1. DyScRu2Os2Si2C2 (Amm2): DFT-r2SCAN volume per atom 14.6 A^3/atom
2. orthorhombic CsS(011)/perovskite CaSnO₃(001): r2SCAN+rVV10 with HSE06 band edges valence band offset of CsS with respect to CaSnO₃ 2.39 eV, conduction band offset of CsS with respect to CaSnO₃ 0.882 eV
3. Fm-3m Na2Te(111) on Immm CsS(010): r2SCAN+rVV10 with HSE06 band edges valence band offset of Na₂Te with respect to CsS -0.303 eV, conduction band offset of Na₂Te with respect to CsS -0.287 eV
4. orthorhombic BaPd(010)/orthorhombic PtGe₂(101): r2SCAN+rVV10 W_sep 1.79 J/m^2, minimum atom–atom distance between film and substrate 2.58 Å, CPD -2.59 eV
5. bcc Cs(110) on hexagonal AlN(11-20): r2SCAN+rVV10 with HSE06 band edges (remark: this method failed a lab check: a barrier's change between two metals on one substrate) barrier height ΦBn 1.60 eV, barrier height ΦBp 4.05 eV
6. LaGaO₃/KNbO₃ heterostructure, (001) orientation, at the in-plane lattice constant of SrTiO₃: a dielectric-dependent hybrid + spin-orbit coupling valence band offset of LaGaO₃ with respect to KNbO₃ -0.0607 eV, calculated band gap Eg of LaGaO₃ 5.78 eV, calculated band gap Eg of KNbO₃ 2.98 eV
7. CuYO₃ (Pbcm): r2SCAN+U mass density 5.51 g/cc, decomposition energy ΔEd (compound minus competing phases) 39 meV atom⁻¹
8. P4/nmm HfSiS(001) on P-3m1 MgCl2(0001): r2SCAN+rVV10 minimum atom–atom distance between film and substrate 3.46 Å, interface dipole (ID) 0.0767 eV
9. Fm-3m RbF(100) on P4/nmm ThOS(001): r2SCAN+rVV10 W_sep 0.276 J/m^2, minimum atom–atom distance between film and substrate 3.20 Å, interface dipole (ID) -1.14 eV
10. hexagonal Ti(10-11)/tetragonal ZnSnAs₂(110): r2SCAN+rVV10 (remark: this method failed a lab check: work of separation) W_sep 2.92 J/m^2
11. Fm-3m Al(100) on P4/nmm SrHBr(001): r2SCAN+rVV10 minimum atom–atom distance between film and substrate 3.63 Å, interface dipole (ID) 0.167 eV
12. P-3m1 MgBe2N2(10-11) on F-43m ZnSe(100): r2SCAN+rVV10 W_sep 0.656 J/m^2, minimum atom–atom distance between film and substrate 2.13 Å, interface dipole (ID) -1.35 eV